[HSE06 on r2SCAN geometries] non-crystalline InGaZnO4, O atom (of a hydroxyl; neighbours Ga at 1.86 Å (which has 4 O), Zn at 2.04 Å (4 O), Zn at 2.48 Å (5 O); H at 0.985 Å; 0.99 Å from the defect) at interstitial H (charge +1; as a hydroxyl; nearest metals Zn at 2.3 Å, Ga at 2.5 Å, Zn at 2.6 Å, Ga at 2.7 Å and Zn at 3.4 Å) (remark: such values missed their lab check; a learned potential made the glass; the sign means little, as η is near 1): NQCC C_Q for ¹⁷O = 5.65 MHz, ηQ = 0.95